Zr$_{2}$In$_{3}$ (Fdd2, #43) by DFT-r2SCAN => average atomic basin volume of zirconium from Bader analysis 18.1 Å³, average atomic basin volume of indium from Bader analysis 25.0 Å³
Ba$_{2}$AgAu$_{6}$Si (R$\bar{3}$m, #166) by DFT-r2SCAN => silicon electric field gradient (V$_{zz}$) 1.91 ×10²¹ V/m², electric field gradient asymmetry η at the silicon nucleus 0.01
CaCuIn (P$\bar{6}$2m, #189) by DFT-r2SCAN => partial DOS of Ca 3d states at E$_{F}$ per eV and Ca atom 0.55, partial DOS of Cu 3d states at E$_{F}$ per eV and Cu atom 0.076, partial DOS of In 5s states at E$_{F}$ per eV and In atom 0.044, partial DOS of In 5p states at E$_{F}$ per eV and In atom 0.59
L13 Pt$_{3}$Cu by DFT-r2SCAN => imaginary part of the dielectric constant due to interband transitions at 3 eV 9.2, imaginary part of the dielectric constant due to interband transitions at 5 eV 4.8
RhSe$_2$TeY$_4$ (P2/m, no. 10) by r2SCAN+rVV10 => elastic stiffness constant C$_{46}$ 18.8 GPa
Mn(AsF$_{6}$)$_{2}$ (P$\bar{1}$, #2) by r2SCAN+U+rVV10 => elastic stiffness constant C$_{45}$ 4.2 GPa, elastic stiffness constant C$_{46}$ 1.1 GPa, elastic stiffness constant C$_{56}$ -3.7 GPa
CdP$_{6}$N$_{12}$H$_{4}$ (Cmce, #64) by r2SCAN + SOC => spin splitting ΔE$_{VB}$ 0.00 meV, linear-in-k valence-band spin-splitting parameter 0.00 eV Å, conduction-band spin splitting 0.00 meV, conduction band spin splitting parameter α$_{c}$ 0.00 eV Å
La$_{2}$ZrRh$_{4}$Ge$_{3}$ (P$\bar{4}$m2, #115) by DFT-r2SCAN => plasma frequency ω$_{p}$ 3.09 eV, Fermi velocity v$_{F}$ (rms) 4.03 ×10⁵ m/s, product of resistivity and mean free path 21.4 ×10⁻¹⁶ Ω m², smallest principal plasma frequency 2.32 eV, maximum plasma energy ħω_p 3.41 eV, ρ × λ (best axis) 17.4 ×10⁻¹⁶ Ω m²
Zn2NiV3O8 (C2) by r2SCAN+U => pressure derivative of the band gap -2.9 meV/GPa, calculated ∂E$_{g}$/∂(ln V) 0.53 eV, calculated direct-gap volume deformation potential a$_{V}$ 0.51 eV, logarithmic derivative of the magnetic moment with respect to volume 0.14, bulk modulus of elasticity 185 GPa
MnAu6 (P4/mmm) by DFT-r2SCAN => average atomic basin volume of manganese from Bader analysis 10.9 Å³, average atomic basin volume of gold from Bader analysis 19.9 Å³
Cs6Ho21S34Cl (C2/m) by r2SCAN+rVV10 => b-axis hole effective mass 1.5 m₀, out-of-plane hole effective mass (⊥ ab) 2.5 m₀, effective hole mass parallel to a 29 m₀
ZrTa$_{2}$Mn$_{9}$ (R$\bar{3}$m, #166) by DFT-r2SCAN => zirconium electric field gradient (V$_{zz}$) -2.70 ×10²¹ V/m², electric field gradient asymmetry η at the zirconium nucleus 0.15, unsigned quadrupole coupling constant (QCC) of Zr 11.5 MHz, Zr NQR frequency ν$_{NQR}$ (highest line) 3.44 MHz, tantalum electric field gradient (V$_{zz}$) -3.20 ×10²¹ V/m², electric field gradient asymmetry η at the tantalum nucleus 0.96
BaAgScF6 (P-31c) by DFT-r2SCAN => silver electric field gradient (V$_{zz}$) 3.98 ×10²¹ V/m², electric field gradient asymmetry η at the silver nucleus 0.00, barium electric field gradient (V$_{zz}$) -0.025 ×10²¹ V/m², electric field gradient asymmetry η at the barium nucleus 0.00, unsigned quadrupole coupling constant (QCC) of Ba 0.144 MHz, Ba NQR frequency ν$_{NQR}$ (highest line) 0.072 MHz
BaLa$_{4}$Ti$_{4}$O$_{15}$ (P$\bar{3}$c1, #165) by DFT-r2SCAN => formation energy from the elements -3.6 eV atom⁻¹
NbVIrPt (Pmmm) by DFT-r2SCAN => average interband contribution to Im(ε) in the 800–2500 nm range 38
Zr$_{2}$Ir$_{4}$GaSi$_{3}$ (P$\bar{4}$m2, #115) by DFT-r2SCAN => zirconium electric field gradient (V$_{zz}$) 5.39 ×10²¹ V/m², electric field gradient asymmetry η at the zirconium nucleus 0.10, unsigned quadrupole coupling constant (QCC) of Zr 23.0 MHz, Zr NQR frequency ν$_{NQR}$ (highest line) 6.87 MHz, gallium electric field gradient (V$_{zz}$) -1.86 ×10²¹ V/m², electric field gradient asymmetry η at the gallium nucleus 0.00